{"formula": "kotulskite (PdTe)", "sg": "P63/mmc", "case": "(11-20) surface, 10.4 Å film", "xc": "DFT (PBEsol)", "surface energy per unit area [J/m2]": 0.7}